Simulation summary

r2SCAN meta-GGA gives an aluminum-for-iron substitution (AlFe) in monoclinic iron cobalt nickel boride FeCo2NiB4 (No. 6) (sublattice concentration 1/4) a lattice constant a of 3.901 Å, a lattice constant b of 2.996 Å, a lattice constant c of 5.322 Å, a mean distance from the doped site to its 7 nearest neighbours of 2.212 Å and a change in volume per atom of 1.839 %. DFT (PBEsol) gives the (110) surface plane of monoclinic intermetallic Pd2Au2Ag3 (No. 12) (t_film = 3.7 Å) a surface energy of 1.58 J/m². BEEF-vdW gives monoclinic intermetallic RhPt2Cu8 (No. 12) (remark: doubtful: it includes the strain energy of another functional's geometry) an energy of formation of -0.04 eV per atom. DFT (PBEsol) gives a copper-for-iron substitution (CuFe) in tetragonal potassium iron arsenide KFeAs (No. 129) (sublattice concentration 1/8) a density of states within about 0.4 eV of the Fermi level of 0.747 states/eV per atom and a spin polarisation near the Fermi level of -1.30 %. mBEEF predicts that tetragonal intermetallic WPt8 (No. 139) has a density of states within about 0.4 eV of the Fermi level of 0.829 states/eV per atom. r2SCAN+rVV10 gives a phosphorus-for-sulfur substitution (PS) (site 1 of 5) in a sheet of TiSn4S5Se5 (sublattice concentration 1/10) (remark: doubtful) a net spin moment of the cell of 0.333 μB and a largest spin moment on one atom of 0.081 μB. HSE06 hybrid DFT gives the (100) surface plane of tetragonal zirconium nickel silicide ZrNi2Si2 (No. 139) (t_film = 5.6 Å) a work function of 4.56 eV. DFT-LDA predicts that a neutral lithium interstitial (Li_i) in trigonal lithium barium ruthenium oxide LiBa3Ru2O9 (No. 164) (pure-element reservoirs, 30-atom supercell) (remark: doubtful: it includes the strain energy of another functional's geometry) has a defect formation energy of -1.58 eV.